- α-quartz SiO2(10-10) surface with 7.6 vicinal Si-OH groups per nm², etch step (*O)3Si(OH) + HF(g) → (*O)2SiF(OH) + *OH (HF breaking the Si-O back bond), 1.31 nm² slab model: HSE06-D3(BJ)//r2SCAN+rVV10 (remark: not checked against measurements) adsorption energy before reaction (negative if bound) -0.64 eV
- (2×1)-reconstructed Si(100) surface with each dimer atom capped by a single H, etch step (*Si)2(*SiH)Si• + BCl3(g) → (*Si)2(*SiH)SiCl + BCl2(g) (the dangling bond taking Cl from BCl3), 1.18 nm² slab model: HSE06-D3(BJ)//r2SCAN+rVV10 (remark: not checked against measurements) adsorption energy before reaction (negative if bound) -0.59 eV, reaction energy (from the separated reactants to the separated products) 0.85 eV, reaction energy (from the separated reactants to the adsorbed products, before desorption) 0.57 eV, desorption energy of the gaseous product 0.27 eV
- hydroxylated α-Al2O3(0001) surface (15.3 bridging OH nm⁻²), reaction O-AlMe(OiPr)* + O3 → O-AlMe(OCMe2-OOOH)* (oxidant's insertion; following O-H* + AlMe2(OiPr) → O-AlMe(OiPr)* + CH4; the grafted Al is bonded to one O and one OH of the surface), lateral cell area of 1.37 nm²: rev-vdW-DF2//r2SCAN+rVV10 (remark: not checked against measurements; an electron probably moves on adsorption; its electronic state is in doubt; the surface has already gained unpaired spins) adsorption energy before reaction (negative if bound) -0.89 eV
- β-Si3N4(0001) with 6.0 NH and 6.0 Si-H per nm², etch step (*N)2(*NH)SiH + H2O(g) → (*N)2(*NH)Si(OH) + H2(g) (H2O replacing H), 1.50 nm² slab model: rev-vdW-DF2//r2SCAN+rVV10 (remark: not checked against measurements) adsorption energy before reaction (negative if bound) -0.37 eV, reaction energy (from the separated reactants to the separated products) -1.00 eV, reaction energy (from the separated reactants to the separated products, at the best site found) -1.12 eV, reaction energy (from the separated reactants to the adsorbed products, before desorption) -1.06 eV, desorption energy of the gaseous product 0.06 eV
- Ge(111), with one H on each top Ge atom, etch step (*Ge)SiH2Cl + HCl(g) → *GeH + SiH2Cl2(g) (HCl breaking the last Si-Ge back bond), 1.25 nm² cell: r2SCAN+rVV10 (remark: not checked against measurements) adsorption energy before reaction (negative if bound) -0.21 eV, reaction energy (from the separated reactants to the separated products) -0.51 eV, reaction energy (from the separated reactants to the adsorbed products, before desorption) -0.73 eV, desorption energy of the gaseous product 0.22 eV
- bare rutile TiO2(110), ligand transfer O* + BF3 → O-BF2* + F*, which hands F to a top Ti atom (originally bonded to 5 O), 1.15 nm² cell: HSE06-D3(BJ)//r2SCAN+rVV10 (remark: not checked against measurements; sensitive to the slab's thickness) adsorption energy before reaction (negative if bound) -0.95 eV, reaction energy (from the separated reactants to the product) -1.46 eV, reaction energy (from the separated reactants to the product, at the best site found) -1.46 eV